{"compound": "clean TiN(100) vs. amorphous Si3N4 (4.3 NH2/nm², 4.3 NH/nm²)", "system": "initial uptake of tricarbonyl(2,3-dimethylbutadiene)ruthenium after the inhibitor butanethiol (100 Pa; a layer with a one-molecule gap in each cell wherever it stays), P_prec = 10 Pa", "method": "transition-state theory on r²SCAN+rVV10 (no better than guessing on published processes)", "remark": "this method missed its lab check on sticking probabilities; first steps on ideal surfaces, not a film's selectivity; one patch of a glass that a learned potential made; the slab has a lower form; this approach missed its lab check on selectivity; uptake on TiN(100) is rough", "log10 of the uptake rate on TiN(100) over that on Si3N4 (150 °C)": -17.2, "log10 of the uptake rate on TiN(100) over that on Si3N4 (250 °C)": -14.5, "log10 of the uptake rate on TiN(100) over that on Si3N4 (350 °C)": -12.7}